Computed values

Within ωB97M-V/SMD//B3LYP-D4 with no outer waters, [RhCl2(H2O)4]⁺(aq) (octahedral, S = 0) is found to have an E_HOMO of -10.165 eV, an E(LUMO) (may correspond to a diffuse state) of -0.680 eV, a gas-to-solution transfer energy (continuum solvent model) of -364.3 kJ/mol and a dipole moment about the center of mass of 11.55 D.
A free-standing 3 nm thick (010) film of nickel monosilicide (NiSi) (space group No. 62) (d = 18 ML, current parallel to [100], T = 300 K) was studied in RPBE on rescaled r2SCAN geometries (remark: not checked against measurements), where its width-normalised Sharvin conductance GSh/W equals 21.8 G₀/nm, its Sharvin conductance per unit area equals 0.553 ×10¹⁵ S/m², its ballistic conductance per unit area relative to bulk equals 0.868 and its conductivity ratio σ/σ_bulk assuming equal, constant relaxation times equals 0.690.